WC gives monoclinic Ga3Al2N2Sb3 (No. 8) a volume per atom of 20 A^3/atom.

LDA gives tetragonal Zn3S2Se (No. 119) ((001) in-plane biaxial strain of -1.5%) a volume per atom of 19 A^3/atom.

PET-OMat-S (machine-learned potential) predicts that trigonal Al2CS (No. 156) (remark: without LO-TO splitting) has a highest phonon wavenumber at q = 0 (without LO–TO splitting) of 706 cm-1.

PBEsol predicts that BaAlSn (P-6m2) (on the lattice of BaAlGe) has a computed bandgap of 0.0 eV.